cobalt monoboride (Pnma, orthorhombic); r²SCAN+D3; net magnetic moment: 0.00 μB/atom
epsilon-iron monosilicide (P213, cubic); GGA-PBE; formation energy: -0.51 eV/atom; vs measured: formation enthalpy -0.417 eV/atom (cubic)
Sr2CdGe2OS6 (P-421m, tetragonal); GGA-PBEsol; volume: 23.6 Å³/atom
luberoite (Pt5Se4); RPBE; formation energy: -0.25 eV/atom; vs measured: formation enthalpy -63.4 kcal/mol (298 K)